When a Mg–C defect pair (Mg_Hf–C_O) in hafnium oxide (No. 29) (charge +1, spin 1/2, on the O site with 3 Hf at a mean 2.10 Å, about C1 symmetry, nucleus: O with 1 Mg at 2.03 Å and 3 Hf at 2.14 to 2.22 Å, 3.21 Å from the atom with the most spin) is calculated with r2SCAN on HSE06 geometries (remark: the electron may be partly the host's own; in a test radical the isotropic part was over 25% off the all-electron value), the a_iso(¹⁷O) is -9.66 MHz and the axial component of the ¹⁷O hyperfine tensor, (A∥ − A_iso)/2 is -2.30 MHz.